Calculated properties

Formula	Symmetry	Case	Method	Result	lab value
PtTe	P42/mmc	-	HSE06 hybrid DFT	calculated band gap 0.00 eV	PtTe (orthorhombic): band gap 0 eV (a metal, no gap)
FeGa	R-3m	In_Ga (site 1 of 3), site fraction 1/13	SOGGA	density of states N(E) averaged over approximately EF ± 0.4 eV 0.740 states/eV per atom; spin polarisation near the Fermi level -42.74 %; net spin magnetic moment per cell 26.6 μ_B; highest spin moment of any atom 2.312 μ_B	-
ScGe	P2_1/m	-	HSE06 hybrid DFT	cell volume per atom 19.0 Å³/atom	-
NiAu3As8	R-3	neutral Au vacancy, 24-atom cell	r2SCAN meta-GGA	density of states N(E) averaged over approximately EF ± 0.4 eV 0.377 states/eV per atom	-